Simulation summary

## MgZn4HgO6 in C2
sX-LDA results
remark: doubtful: it includes the strain energy of another functional's geometry
energy of mixing from Mg5HgO6 and Zn5HgO6 in the C2/m structure: 0.170 meV/atom

## Mg₂Zn₃HgO₆ in C2, no. 5
r2SCAN+D3(BJ)-ATM results
remark: doubtful: the cell and its end members may not have kept one structure
energy of mixing from Mg5HgO6 and Zn5HgO6 in the C2/m structure: -2.781 meV/atom